At the HSE06-D3(BJ)//r2SCAN+rVV10 level, the ligand transfer F* + Hacac → acac* + HF, which hands acac to a top Li atom (originally bonded to 5 F) on LiF(100) slab (1.18 nm² cell) (remark: not checked against measurements; includes a rearrangement after desorption; other bonds change too; the ligand ends on another atom) shows a desorption energy of the gaseous product of -0.23 eV.
At the RPBE//r2SCAN+rVV10 level, the reaction O-H* + ZrCp(NMe2)3 → O-Zr(C5H5)(NMe2)2* + HNMe2 (first ligand exchange) on hydroxylated m-HfO2(-111) surface bearing 2.3 terminal and 2.3 bridging OH plus 2.3 H2O per nm² (1.31 nm² cell) (remark: not checked against measurements; includes a rearrangement after desorption) shows a desorption energy of the gaseous product of -1.24 eV.
According to r2SCAN+rVV10, the ligand transfer Cl* + HCOOH → HCOO* + HCl, which hands HCOO to a top Ga atom (originally bonded to 3 N and 2 Cl) on GaN(0001) at θ(Cl) = 0.75 ML with respect to top-layer Ga (1.05 nm² cell) (remark: not checked against measurements; includes a rearrangement after desorption; other bonds change too; the polar slab has an unscreened field; the product has a lower form) has a desorption energy of the gaseous product of 0.02 eV.
According to RPBE//r2SCAN+rVV10, the etch step *TaF + *F → TaF2(g) (the Ta is an adatom, and takes F from the terrace) on Ta(110) with 3.3 F/nm² on the terrace (1.23 nm² cell) (remark: not checked against measurements; the open-shell product is less sure) has a desorption energy of the gaseous product of 3.59 eV and a desorption energy of the gaseous product (from its lowest adsorbed form found) of 4.14 eV.
At the rev-vdW-DF2//r2SCAN+rVV10 level, the etch step (*N)2(*NH)Si(CH3) + HF(g) + H2O(g) → (*N)2SiF(CH3)···*NH2 + H2O(g) (HF adding across the Si-N back bond (to *NH), with H2O as the proton's relay) on (0001)-oriented β-Si3N4 covered by NH2 and NH species at respective areal densities of 6.0 and 6.0 per nm² (1.50 nm² cell) (remark: not checked against measurements; a better way to the gas may need less) shows a desorption energy of the gaseous product of 0.67 eV.
At the HSE06-D3(BJ)//r2SCAN+rVV10 with a CCSD(T) cluster correction level, the etch step (*O)3SiF + HF(g) + HF(g) → (*O)2SiF2 + *OH + HF(g) (HF breaking the Si-O back bond, with a second HF as the proton's relay) on α-quartz SiO2(10-10) at 7.6 vicinal silanol groups/nm² (1.31 nm² cell) (remark: not checked against measurements; a better way to the gas may need less; the reference surface relaxed to a lower form) shows a desorption energy of the gaseous product of 0.22 eV.
At the r2SCAN+rVV10 level, the ligand transfer F* + SiCl4 → Cl* + SiFCl3, which hands Cl to the added Ga atom (originally bonded to 6 F) on GaF3(01-12) with one added GaF3 unit (2.01 nm² cell) (remark: not checked against measurements; includes a rearrangement after desorption; the product has a lower form) shows a desorption energy of the gaseous product of -0.25 eV.
At the HSE06-D3(BJ)//r2SCAN+rVV10 level, the etch step (*C)3Si• + HF(g) → (*C)3SiF + H(g) (the dangling bond taking F from HF) on 4H-SiC(0001), with one H on each top Si atom (0.98 nm² cell) (remark: not checked against measurements; includes a rearrangement after desorption; on the hexagonally stacked one of this polytype's two terraces) shows a desorption energy of the gaseous product of -0.19 eV.
According to rev-vdW-DF2//r2SCAN+rVV10, the etch step *Al + *OH + HCl(g) → *Al-Cl + H2O(g) (HCl turning OH into H2O; once the site has reacted with 1 HCl) on bare α-Al2O3(1-102) (1.22 nm² cell) (remark: not checked against measurements; includes a rearrangement after desorption) has a desorption energy of the gaseous product of 1.24 eV.
According to r2SCAN+rVV10, the reaction P(SiH3)3(g) + Cl* → P(SiH3)2* + SiH3Cl(g) (exchange with a surface group; the two bonds swap partners) at a surface Ge atom on Cl-covered Ge(001)-2×1 (2.56 nm² cell) (remark: not checked against measurements; includes a rearrangement after desorption) has a desorption energy of the gaseous product of -0.16 eV.
At the RPBE//r2SCAN+rVV10 level, the reaction O-H* + (O)2Zr(NEtMe)2* → (O)3Zr(NEtMe)* + HNEtMe (later ligand exchange; following O-H* + Zr(NEtMe)4 → O-Zr(NEtMe)3* + HNEtMe and then O-H* + O-Zr(NEtMe)3* → (O)2Zr(NEtMe)2* + HNEtMe; the grafted Zr is bonded to four O of the surface) on (-111) surface of monoclinic ZrO2, hydroxylated with 4.5 bridging OH per nm² (1.33 nm² cell) (remark: not checked against measurements; may be largely strain) shows a desorption energy of the gaseous product of 0.71 eV.
According to HSE06-D3(BJ)//r2SCAN+rVV10, the ligand transfer F* + SOCl2 → Cl* + SOFCl, which hands Cl to a top Zr atom (originally bonded to 6 F) on β-ZrF4 (-111) surface (1.80 nm² cell) (remark: not checked against measurements; includes a rearrangement after desorption) has a desorption energy of the gaseous product of -0.45 eV.
At the HSE06-D3(BJ)//r2SCAN+rVV10 with a ωB97M-V cluster correction level, the etch step (*Si)2SnF2 → the surface without it + SnF2(g) (SnF2 leaving; once the site has reacted with 1 F2; Sn in place of the reacting Si atom) on (100) silicon with a 2×1 dimer reconstruction and every dimer atom singly F-terminated (1.18 nm² cell) (remark: r2SCAN+rVV10 missed its lab check on desorption; the product is barely a minimum) shows a desorption energy of the gaseous product of 0.86 eV.
At the rev-vdW-DF2//r2SCAN+rVV10 level, the etch step (*N)(*O)2SiF + HF(g) + H2O(g) → (*N)(*O)SiF2 + *OH + H2O(g) (HF breaking the Si-O back bond, with H2O as the proton's relay) on amorphous Si2N2O surface with 1.7 NH2/nm², 3.4 OH/nm² and 3.4 NH/nm² (at the Si that starts bonded to F at 1.59, O at 1.62, O at 1.62 and N at 1.70 Å, whose 1.62 Å bond breaks, 1.18 nm² cell) (remark: not checked against measurements; a better way to the gas may need less; its edge-sharing tetrahedra may be unusually reactive; one patch of a glass that a learned potential made; one site of one small amorphous model; the surface is metastable, as it has a lower form) shows a desorption energy of the gaseous product of 0.57 eV.
According to rev-vdW-DF2//r2SCAN+rVV10, the etch step *Ga + *OH + HI(g) → *Ga-I + H2O(g) (HI turning OH into H2O) on hydroxylated β-Ga2O3(010), with 5.8 terminal OH and 5.8 bridging OH per nm² (1.37 nm² cell) (remark: not checked against measurements; a better way to the gas may need less) has a desorption energy of the gaseous product of 1.22 eV.